Within AM05, CaAu2In2 (I4/mmm, No. 139) is found to have a DOS near EF (about ±0.2 eV) of 0.495 states/eV per atom.